Simulation summary

Within r2SCAN+rVV10, a C atom (bonded to 3 H and C) of intact adsorbed SiMe3(OEt) on pristine ruthenium (0001) substrate (adsorbed at an areal density of 0.99/nm²) (remark: at best metastable, as a reacted form is lower) is found to have a minimum bond distance r_min(C–H) of 1.09 Å, a longest C–H bond length of 1.10 Å, a bond length d(C-C) of 1.50 Å and a z − z(top heavy atom of the adsorbate-free surface) of 3.3 Å.
A C atom (in C2H6Ga; bonded to 3 H and Ga, and to Mo of the surface) of the adsorbed product of the step GaMe3 → GaMe2* + Me* on pristine molybdenum (110) substrate (adsorbed at an areal density of 0.89/nm²) was studied in r2SCAN+rVV10 (remark: the product may have lower forms), where its minimum bond distance r_min(C–H) equals 1.09 Å, its longest C–H bond length equals 1.11 Å, its bond length d(C-Ga) equals 2.05 Å, its adsorbate–surface C–Mo bond length equals 2.62 Å and its z − z(top heavy atom of the adsorbate-free surface) equals 2.7 Å.
Within r2SCAN+rVV10, a C atom (bonded to 2 H and 2 C; the lower in binding energy of 2 such) of intact adsorbed BuSH on dehydrated a-SiO2 (strained, exposed Si sites, 1.4 free OH nm⁻²) (adsorbed at an areal density of 0.69/nm²) (remark: one small patch, and a learned potential made the glass; the surface is metastable, as it has a lower form) is found to have a minimum bond distance r_min(C–H) of 1.09 Å, a longest C–H bond length of 1.10 Å, a lower end of the C–C bond-length range of 1.52 Å, a longest C-C bond distance of 1.53 Å and a z − z(top heavy atom of the adsorbate-free surface) of 0.2 Å.
Within r2SCAN+rVV10, a C atom (in CH3; bonded to 3 H, and to Hf of the surface) of reacted InMe3 (split into C2H6In (on F) and CH3 (on Hf)) on fluorinated monoclinic HfO2(-111) surface (18.3 F/nm²) (adsorbed at an areal density of 0.76/nm²) (remark: the surface is metastable, as it has a lower form; other products may be lower) is found to have a minimum bond distance r_min(C–H) of 1.09 Å, a longest C–H bond length of 1.10 Å, an adsorbate–surface C–Hf bond length of 2.19 Å and a z − z(top heavy atom of the adsorbate-free surface) of 1.8 Å.
A C atom (in C10H30N5Ta; bonded to 3 H and N; one of 10 alike) of reacted Ta(NMe2)5 (split into C8H24N4Ta (on Ga and O) and C2H6N (on Ga)) on bare amorphous InGaZnO4 (coverage 0.86 per nm²) was studied in r2SCAN+rVV10 (remark: one small patch, and a learned potential made the glass; other products may be lower), where its minimum bond distance r_min(C–H) equals 1.09 Å, its longest C–H bond length equals 1.10 Å, its bond length d(C-N) equals 1.46 Å and its z − z(top heavy atom of the adsorbate-free surface) equals 1.1 Å.
Within r2SCAN+rVV10, a C atom (bonded to 3 H and Al; one of 3 alike) of intact adsorbed AlMe3 on amorphous Si3N4 with areal densities of 4.3 × 10¹⁴ NH2/cm² and 4.3 × 10¹⁴ NH/cm² (adsorbed at an areal density of 0.86/nm²) (remark: one small patch, and a learned potential made the glass; the surface is metastable, as it has a lower form) is found to have a minimum bond distance r_min(C–H) of 1.09 Å, a longest C–H bond length of 1.10 Å, a bond length d(C-Al) of 1.98 Å and a z − z(top heavy atom of the adsorbate-free surface) of 0.0 Å.
A C atom (bonded to 2 H, C and S) of intact adsorbed EtSH on bare W(110) (coverage 0.88 per nm²) was studied in r2SCAN+rVV10 (remark: at best metastable, as a reacted form is lower), where its minimum bond distance r_min(C–H) equals 1.09 Å, its longest C–H bond length equals 1.10 Å, its bond length d(C-C) equals 1.51 Å, its bond length d(C-S) equals 1.84 Å and its z − z(top heavy atom of the adsorbate-free surface) equals 3.3 Å.
A C atom (in CH5AlN; bonded to 3 H and Al) of the adsorbed product of the step N-AlMe2* + NH3 → N-AlMe(NH2)* + CH4 (earlier: AlMe3 monomer binds at N-H and loses Me as CH4) on AlN(10-10) with coadsorbed NH2 and H, one on each first-layer Al and N atom, respectively (adsorbed at an areal density of 1.08/nm²) was studied in r2SCAN+rVV10 (remark: the product may have lower forms), where its minimum bond distance r_min(C–H) equals 1.09 Å, its longest C–H bond length equals 1.10 Å, its bond length d(C-Al) equals 1.99 Å and its z − z(top heavy atom of the adsorbate-free surface) equals 1.4 Å.
Within r2SCAN+rVV10, a C atom (bonded to 3 H and N; one of 6 alike) of intact adsorbed Sn(NMe2)4 on clean RuAl(110) surface (adsorbed at an areal density of 1.00/nm²) (remark: partly dissociated, with a bond stretched by over 18%; at best metastable, as a reacted form is lower) is found to have a minimum bond distance r_min(C–H) of 1.10 Å, a longest C–H bond length of 1.11 Å, a bond length d(C-N) of 1.44 Å and a z − z(top heavy atom of the adsorbate-free surface) of 3.3 Å.
A C atom (bonded to 2 H, C and S) of intact adsorbed EtSH on pristine rhodium (111) substrate (adsorbed at an areal density of 1.01/nm²) was studied in r2SCAN+rVV10 (remark: at best metastable, as a reacted form is lower), where its minimum bond distance r_min(C–H) equals 1.09 Å, its longest C–H bond length equals 1.10 Å, its bond length d(C-C) equals 1.51 Å, its bond length d(C-S) equals 1.84 Å and its z − z(top heavy atom of the adsorbate-free surface) equals 3.1 Å.
A C atom (bonded to 3 H and N; one of 2 alike) of intact adsorbed SiMe3(NMe2) on pristine cobalt (0001) substrate (adsorbed at an areal density of 1.19/nm²) was studied in r2SCAN+rVV10, where its minimum bond distance r_min(C–H) equals 1.09 Å, its longest C–H bond length equals 1.10 Å, its bond length d(C-N) equals 1.48 Å and its z − z(top heavy atom of the adsorbate-free surface) equals 2.9 Å.
A C atom (in CH4AlO; bonded to 3 H and Al) of the adsorbed product of the step O-AlMe2* + H2O → O-AlMe(OH)* + CH4 (earlier: AlMe3 monomer binds at O-H and loses Me as CH4) on α-Al2O3 (0001) (hydroxylated, bridging OH: 15.3 nm⁻²) (adsorbed at an areal density of 0.73/nm²) was studied in r2SCAN+rVV10 (remark: the product may have lower forms), where its minimum bond distance r_min(C–H) equals 1.09 Å, its longest C–H bond length equals 1.10 Å, its bond length d(C-Al) equals 1.97 Å and its z − z(top heavy atom of the adsorbate-free surface) equals 2.7 Å.